Computed values

## hafnium zirconate in Pc, monoclinic, substitutional chromium impurity at the hafnium site (Cr_Hf), polar orthorhombic phase, Hf and Zr in alternate (001) planes, charge -1, spin 3/2, about C1 symmetry, nucleus: O with 1 Cr at 2.05 Å, 1 Zr at 2.12 Å and 1 Hf at 2.13 Å, 2.05 Å from the atom with the most spin
HSE06 results
¹⁷O A_iso: 3.22 MHz
uniaxial hyperfine constant b of the oxygen-17 nucleus (A∥ = a + 2b): 1.33 MHz
∫(ρ↑ − ρ↓) dV over the atom's Voronoi cell: 0.015 electrons
integrated s spin density inside the atomic PAW sphere: -0.001 electrons
p contribution to the site's PAW-sphere spin magnetisation: -0.005 electrons

## zircon-type ZrSiO4, silicon–oxygen divacancy (V_Si–V_O), charge -1, spin 1/2, about C1 symmetry, nucleus: O with 2 Zr at 1.92 to 2.00 Å, 2.6 Å from the atom with the most spin
DD-PBE0 on HSE06 geometries results
remark: this charge is never the stable one
¹⁷O A_iso: -9.20 MHz
uniaxial hyperfine constant b of the oxygen-17 nucleus (A∥ = a + 2b): -3.61 MHz
¹⁷O quadrupole coupling constant: 1.72 MHz
∫(ρ↑ − ρ↓) dV over the atom's Voronoi cell: 0.018 electrons

## orthorhombic hafnium dioxide in Pca2_1, orthorhombic, complex of a substitutional titanium impurity at the hafnium site and a substitutional fluorine impurity at the oxygen site (Ti_Hf–F_O), charge -1, spin 1, on the O site with 3 Hf at a mean 2.10 Å, about C1 symmetry, nucleus: O with 3 Hf at 2.10 to 2.16 Å and 1 Ti at 2.19 Å, 2.19 Å from the atom with the most spin
HSE06 results
remark: the electron may be partly the host's own
¹⁷O A_iso: 1.14 MHz
uniaxial hyperfine constant b of the oxygen-17 nucleus (A∥ = a + 2b): -1.12 MHz
∫(ρ↑ − ρ↓) dV over the atom's Voronoi cell: 0.037 electrons
p contribution to the site's PAW-sphere spin magnetisation: 0.005 electrons

## rutile germanium oxide in P4_2/mnm, tetragonal, substitutional iridium impurity at the germanium site (Ir_Ge), charge 0, spin 1/2, about D2h symmetry, nucleus: O with 2 Ge at 1.86 to 1.89 Å and 1 Ir at 1.97 Å, 1.97 Å from the atom with the most spin, mean of 4 alike
DD-PBE0 on HSE06 geometries results
¹⁷O A_iso: -2.96 MHz
uniaxial hyperfine constant b of the oxygen-17 nucleus (A∥ = a + 2b): -5.97 MHz
¹⁷O quadrupole coupling constant: 8.26 MHz
∫(ρ↑ − ρ↓) dV over the atom's Voronoi cell: 0.031 electrons